Q: What does r2SCAN+rVV10 give for the reaction [C4H9S]* + HfCp2Cl2 → Cl* + [C4H9S]Hf(C5H5)2Cl (HfCp2Cl2 = dichlorobis(cyclopentadienyl)hafnium) at a full inhibitor layer of butanethiol (bound by BuSH → C4H9S* + ½ H2; 5.7 per nm²) on bare Ru(0001) (1.57 nm² cell) (remark: not checked against measurements; from a constrained structure, not a true saddle)?
A: The transition-state energy (relative to the separated reactants) is 7.04 eV and the activation barrier (from the adsorbed state) is 7.61 eV.